Simulation summary

Within PET-OMat-S (machine-learned potential), B1 tantalum carbide (under biaxial strain of -3.6% in the (111) plane) is found to have an E_strained − E_unstrained of 54.22 meV/atom and an average in-plane stress (tensile positive) of -23.51 GPa.
α-germanium telluride [No. 160] (strained +1.5% in shear between [1-100] and [11-20]) was studied in OFR2, where its E_strained − E_unstrained equals 0.871 meV/atom and its σ_shear equals 0.639 GPa.
Within r2SCAN meta-GGA, USiS [P4/nmm] (+2.4% biaxial strain in the (001) plane, other dimensions held) (remark: doubtful) is found to have an E_strained − E_unstrained of 17.85 meV/atom and an average in-plane stress (tensile positive) of 5.702 GPa.
monoclinic Ba2O9PbZr3 [No. 5] (under biaxial strain of +3.6% in the (100) plane) was studied in PET-OMat-S+D3(BJ) (machine-learned potential), where its E_strained − E_unstrained equals 28.26 meV/atom and its average in-plane stress (tensile positive) equals 7.742 GPa.
Within SevenNet-l3i5 (machine-learned potential), orthorhombic AuCu2Ni3Sn2 [No. 38] (ε_[001] = +2%, uniaxial) is found to have an E_strained − E_unstrained of 1.296 meV/atom and a uniaxial normal stress (compression negative) of 1.426 GPa.
chalcopyrite copper indium telluride (under biaxial strain of +2% in the (001) plane) was studied in DFT (PBEsol), where its E_strained − E_unstrained equals 3.972 meV/atom and its average in-plane stress (tensile positive) equals 1.084 GPa.
Within GFN1-xTB (tight binding), tetragonal GeTi8 [No. 139] (ε_[110] = +1%, uniaxial) is found to have an E_strained − E_unstrained of 0.604 meV/atom and a uniaxial normal stress (compression negative) of 1.049 GPa.
Within rigid-ion Morse (force field), ilmenite-type zinc metastannate [No. 148] (ε_[0001] = -1%, uniaxial) is found to have an E_strained − E_unstrained of 0.711 meV/atom and a uniaxial normal stress (compression negative) of -2.034 GPa.
Ta2Ru4CoNi [P4/mmm] (-3% uniaxial strain along [001]) was studied in DFT (PBEsol) (remark: doubtful), where its E_strained − E_unstrained equals 6.982 meV/atom.
Ba2BiBr [R-3m] (-1% biaxial strain in the (0001) plane) was studied in PET-OMat-S (machine-learned potential), where its E_strained − E_unstrained equals 1.151 meV/atom and its average in-plane stress (tensile positive) equals -0.412 GPa.
Within BEEF-vdW, orthorhombic AgIn3NiRh [No. 38] ((001) plane strained biaxially by +2%, remaining dimensions unchanged) (remark: doubtful) is found to have an E_strained − E_unstrained of 8.568 meV/atom.
inverse perovskite InNTi3 (uniaxially strained by -2.4% along [001], zero transverse strain) was studied in MS-PBEl, where its E_strained − E_unstrained equals 3.127 meV/atom and its uniaxial normal stress (compression negative) equals -3.834 GPa.
Within Stillinger-Weber (force field), Cd2Zn3Se5 [I-4m2] (+3.6% biaxial strain in the (001) plane, other dimensions held) is found to have an E_strained − E_unstrained of 27.75 meV/atom and an average in-plane stress (tensile positive) of 4.724 GPa.
trigonal K2N2Ti [No. 164] (under biaxial strain of -2.4% in the (0001) plane) was studied in PET-OMat-S (machine-learned potential), where its E_strained − E_unstrained equals 12.42 meV/atom and its average in-plane stress (tensile positive) equals -4.538 GPa.
Within CHGNet 0.3.0 (machine-learned potential), MgHf4TiNi6 [Imm2] (+1% biaxial strain in the (001) plane) is found to have an E_strained − E_unstrained of 0.948 meV/atom and an average in-plane stress (tensile positive) of 0.845 GPa.
Within DFT (PBEsol), stannite CdCu2SnTe4 (uniaxially strained by +3% along [100], zero transverse strain) is found to have an E_strained − E_unstrained of 5.205 meV/atom and a uniaxial normal stress (compression negative) of 1.919 GPa.
orthorhombic Mo2PdPt7W2 [No. 25] (under biaxial strain of +1.5% in the (001) plane) was studied in PET-OMat-S (machine-learned potential), where its E_strained − E_unstrained equals 10.74 meV/atom and its average in-plane stress (tensile positive) equals 7.275 GPa.
trigonal Cs2F6LiRh [No. 164] (ε_[11-20] = +1%, uniaxial) was studied in PET-MAD-S 1.6 (machine-learned potential), where its E_strained − E_unstrained equals 0.203 meV/atom and its uniaxial normal stress (compression negative) equals 0.374 GPa.
In7Pb5 [Pmm2] (+2.25% biaxial strain in the (001) plane) was studied in HISS (remark: doubtful), where its E_strained − E_unstrained equals 3.001 meV/atom.
Within EAM (force field), tetragonal Mo4TaW5 [No. 123] (under biaxial strain of +1.5% in the (001) plane) is found to have an E_strained − E_unstrained of 10.98 meV/atom and an average in-plane stress (tensile positive) of 7.221 GPa.
Within MACE-MPA-0 (machine-learned potential), TiTaO4 [I-4m2] (-0.8% biaxial strain in the (001) plane) is found to have an E_strained − E_unstrained of 1.368 meV/atom and an average in-plane stress (tensile positive) of -2.165 GPa.
Within EAM (force field), orthorhombic Ta3Ti2W3 [No. 71] (ε_[001] = -0.8%, uniaxial) is found to have an E_strained − E_unstrained of 0.790 meV/atom and a uniaxial normal stress (compression negative) of -1.869 GPa.
rhombohedral AgF2H [No. 166] (under biaxial strain of +1% in the (0001) plane) was studied in DFT (PBEsol), where its E_strained − E_unstrained equals -0.018 meV/atom and its average in-plane stress (tensile positive) equals 0.222 GPa.
4H-SiC [P63mc] (+1.2% shear strain between [1-100] and [0001]) was studied in MACE-MPA-0 (machine-learned potential), where its E_strained − E_unstrained equals 0.642 meV/atom and its σ_shear equals 1.620 GPa.